Simulation summary

At the HSE06 with spin-orbit coupling level, K3Ta2AsSe11 (Cc) (lattice parameters and atomic positions from r2SCAN+rVV10) shows a computed smallest direct band-gap energy Eg,dir of 1.97 eV.